First-principles data

[HSE06+BSE] SbSBr [P3m1]: median of the energy distribution of optical transitions = 3.666 eV